First-principles data

PET-OMAD-S+D3(BJ) (machine-learned potential) gives monoclinic Mg2 N6 Si3 Zn1 (Cm, monoclinic) an incompressibility of 171 GPa. PET-OMAD-S (machine-learned potential) predicts that WMoN2 (Pmm2) has an incompressibility of 342 GPa. Stillinger-Weber (force field) gives monoclinic Cd1 Hg3 S3 Te3 Zn2 (Cm, monoclinic) an incompressibility of 63 GPa. MACE-MPA-0 (machine-learned potential) gives monoclinic Mg4 O5 Zn1 (C2/m, monoclinic) an incompressibility of 152 GPa. GFN1-xTB (tight binding) gives orthorhombic As1 In6 P4 Sb1 (C222, orthorhombic) an incompressibility of 61 GPa. PBEsol gives trigonal Ge3 Si1 Sn2 (P3m1, trigonal) an incompressibility of 59 GPa. PET-OMat-S (machine-learned potential) predicts that cubic Ca2 Cr1 O6 Re1 (Fm3̄m, cubic) has an incompressibility of 172 GPa. PBE gives zinc-blende SiGe (F4̄3m, cubic) an incompressibility of 74 GPa. SevenNet-0 (machine-learned potential) gives orthorhombic In2 S1 Te1 (Pmn2₁, orthorhombic) an incompressibility of 29 GPa. PBE+U predicts that Zn4Te3Se (P-43m) has an incompressibility of 45 GPa. r2SCAN gives cubic Al3 Cu1 Sc4 (Im3̄m, cubic) an incompressibility of 84 GPa. SevenNet-l3i5 (machine-learned potential) predicts that monoclinic Co2 Ni3 Pt1 Si6 (Pm, monoclinic) has an incompressibility of 185 GPa. MACE-MPA-0 (machine-learned potential) predicts that hexagonal Hf1 N4 Nb1 Zr2 (P6̄m2, hexagonal) has an incompressibility of 287 GPa. MEAM (force field) predicts that L10 PdNi has an incompressibility of 188 GPa. SevenNet-0 (machine-learned potential) predicts that monoclinic Al3 As2 Ga1 P2 (Pm, monoclinic) has an incompressibility of 78 GPa. PET-MAD-S 1.6+D3(BJ) (machine-learned potential) gives monoclinic In1 N5 Sc2 Y2 (C2/m, monoclinic) an incompressibility of 167 GPa.